At the optB86b-vdW level, a neutral Sc-on-Rh antisite in ScRhZn4 [F-43m] (24-atom cell, from the pure elements) (remark: doubtful: it includes the strain energy of another functional's geometry) shows a formation energy E$_f$ of 1.79 eV. At the hybrid DFT (HSE06) level, a neutral C interstitial in HfZr3Al2C2 [P3m1] (32-atom cell, from the pure elements) (remark: doubtful: it includes the strain energy of another functional's geometry) shows a formation energy E$_f$ of 1.37 eV. At the hybrid DFT (HSE06) level, the neutral Te self-interstitial in orthorhombic MnTe$_2$ (manganese ditelluride) [#63] (manganese-rich, 24 atoms/cell) (remark: doubtful: it includes the strain energy of another functional's geometry) shows a formation energy E$_f$ of 3.14 eV. At the BEEF-vdW level, neutral antisite Ga on the As sublattice in monoclinic Ga$_4$N$_2$PAs [#6] (supercell size: 32 atoms, reference: pure elements) (remark: doubtful: it includes the strain energy of another functional's geometry) shows a formation energy E$_f$ of 0.97 eV. At the r²SCAN+rVV10 level, a neutral vacant Pt site in tetragonal Fe$_3$PtNi$_4$ [#139] (supercell size: 32 atoms, reference: pure elements) (remark: doubtful: it includes the strain energy of another functional's geometry) shows a formation energy E$_f$ of 2.97 eV. According to OFR2, neutral antisite Ti on the W sublattice (site 1 of 2) in trigonal TiWN$_2$ [#156] (supercell size: 32 atoms, reference: pure elements) (remark: doubtful: it includes the strain energy of another functional's geometry) has a formation energy E$_f$ of -2.37 eV. According to SCAN+rVV10, a neutral interstitial O atom in monoclinic Ga$_4$P$_3$As [#9] (supercell size: 32 atoms, reference: pure elements) (remark: doubtful: it includes the strain energy of another functional's geometry) has a formation energy E$_f$ of -1.63 eV. At the r²SCAN+rVV10 level, a neutral vacant Co site (next to 6 Al and 6 Co) in rhombohedral Co$_2$AgAl$_2$ [#160] (supercell size: 35 atoms, reference: pure elements) (remark: doubtful: it includes the strain energy of another functional's geometry) shows a formation energy E$_f$ of 1.30 eV. At the SevenNet-l3i5 (machine-learned potential) level, a neutral Zn interstitial in YCo2Zn [R3m] (32-atom cell, from the pure elements) shows a formation energy E$_f$ of 0.78 eV. At the DFT (PBEsol) level, a neutral vacant Mg site in tetragonal Mg$_2$ZnGa$_9$ [#123] (supercell size: 24 atoms, reference: pure elements) shows a formation energy E$_f$ of 0.65 eV. At the DFT-LDA level, a neutral vacant O site in trigonal Na$_2$SO$_3$ (disodium sulfite) [#147] (supercell size: 36 atoms, reference: pure elements) (remark: doubtful: it includes the strain energy of another functional's geometry) shows a formation energy E$_f$ of 4.32 eV. According to DFT (PBEsol), neutral antisite As on the Ga sublattice (site 1 of 4) in triclinic In$_3$Ga$_4$AsSb$_6$ [#1] (supercell size: 28 atoms, reference: pure elements) has a formation energy E$_f$ of 1.31 eV.